Computed values

r²SCAN predicts that HfZr2NbZn8 (R3m) has a density of states at the Fermi level of 0.41 per eV per atom.